compound; case; functional; remark; shortest Ni–F bond length, q = +3 [Å]; off-center distance of the Ni dopant, charge state +3 [Å]; shortest Ni–F bond length, q = +1 [Å]; off-center distance of the Ni dopant, charge state +1 [Å]; shortest Ni–F bond length, q = 0 [Å]; off-center distance of the Ni dopant, charge state 0 [Å]
beta-YF3; Ni-on-Y substitution (NiY); DD-RSH-CAM; this charge state isn't settled; 1.71; 0.70; 1.83; 0.65; 1.84; 0.62